DFT results

DFT (PBE) predicts that La2MnScO6 (space group P21/c) has a calculated direct gap E_g^dir of 0.76 eV.

hybrid DFT (HSE06) gives tetragonal PbGeF4 (space group P4/nmm) a calculated direct gap E_g^dir of 4.95 eV.

hybrid DFT (HSE06) predicts that tetragonal Mg3BN3 (space group P4/mmm) has a calculated direct gap E_g^dir of 1.50 eV.

hybrid DFT (HSE06) predicts that monoclinic Cs3ScF6 (space group P2_1/c) has a calculated direct gap E_g^dir of 8.60 eV.

hybrid DFT (HSE06) gives orthorhombic K3ScBi2 (space group Ibam) a calculated direct gap E_g^dir of 1.11 eV.

hybrid DFT (HSE06) gives monoclinic NaAuTe4 (space group P2_1/c) a calculated direct gap E_g^dir of 0.72 eV.

DFT (r2SCAN) predicts that triclinic LiNi(SeO4)2 (space group P-1) has a calculated direct gap E_g^dir of 0.81 eV.

hybrid DFT (HSE06) gives AgInGeSe4 (space group I-4) a calculated direct gap E_g^dir of 1.88 eV.